Calculated properties

| Formula | Functional | Result |
|---|---|---|
| C11b TaNi2 | r2SCAN | bulk modulus 235 GPa |
| D88 Ti5Si3(10-10)/1:2 ordered perovskite Ba3MgNb2O9(11-20) stack | r²SCAN+rVV10 | shortest distance across 1.92 Å; interface dipole 1.04 eV |
| Pmc21 InGaN2(100) [wurtzite (11-20)] on P4/nmm LaSF(101), fit 2 | r²SCAN+rVV10 with HSE06 band edges | valence offset (film less substrate) 0.319 eV; conduction offset (film less substrate) -0.440 eV |
| cubic LaMg(110)/monoclinic Cu2SnS3(010) stack | r²SCAN+rVV10 | shortest distance across 2.35 Å; interface dipole -2.14 eV |
| InP–GaSb0.625P0.375 heterointerface on InP(001) | HSE06 + SOC | hole barrier from the first layer into the second -0.812 eV; theoretical first layer's gap 1.38 eV |
| SiO2(0001) (quartz structure)–Ag(111) interface | r²SCAN+rVV10 | spacing 3.10 Å |
| Fd-3m YRh2(111) on P63/mmc NbSe2(0001) | r²SCAN+rVV10 | work of separation 2.28 J/m²; shortest distance across 2.44 Å; contact potential -2.40 eV |
| γ′-Cu3Al(001)/fcc Au(111) stack, lattice match 2 | r²SCAN+rVV10 | work of separation 2.81 J/m²; shortest distance across 2.54 Å; contact potential -0.638 eV |